Computed values

At the LDA level, Ge4SSe3 in Pm ((001) in-plane biaxial strain of +3.6%) shows a direction-averaged hole mass mh (harmonic mean) of 0.684 m0.

According to PBE+D3(BJ), InGa3Se4 in P3m1 has a direction-averaged hole mass mh (harmonic mean) of 0.171 m0, a Hill-averaged shear modulus GH of 18.00 GPa, an E_Hill of 45.07 GPa, a second-order elastic constant C11 of 83.73 GPa and a second-order elastic constant C12 of 24.49 GPa.